Computed values

When a (11-20) slab of SnCd<sub>4</sub>S<sub>4</sub>Se (R3m) (7.8-Å-thick slab) is calculated with TASK, the CBM depth below vacuum is 3.51 eV.
We ran r2SCAN+D4 on the (010) surface of Sr2CdTeO6 (C2/m) (5.7 Å film) and found that its CBM depth below vacuum is 4.28 eV.
When a (010) slab of AuScBaSe<sub>3</sub> (P2<sub>1</sub>/m) (6.1-Å-thick slab) is calculated with HISS, the CBM depth below vacuum is 3.02 eV.
When a neutral F vacancy (site 3 of 3) in a sheet of Sn2HfF8 (33-atom cell) is calculated with r2SCAN (remark: doubtful), the CBM depth below vacuum is 3.15 eV.
When a (110) slab of GaRbCs<sub>2</sub>F<sub>6</sub> (Fm-3m) (6.5-Å-thick slab) is calculated with rev-vdW-DF2, the CBM depth below vacuum is 2.03 eV.
We ran LDA on a sheet of PoSbBr (P3m1) (1-layer-thick film) (remark: doubtful) and found that its CBM depth below vacuum is 5.44 eV.
We ran HSE06+D3 on a sheet of Mo<sub>2</sub>S<sub>3</sub>Te (P2/m) (1-layer-thick film) (remark: doubtful) and found that its CBM depth below vacuum is 4.42 eV.
When a sheet of ZrTeS<sub>4</sub> (P2/m) (3-layer slab) is calculated with optB86b-vdW, the CBM depth below vacuum is 4.94 eV.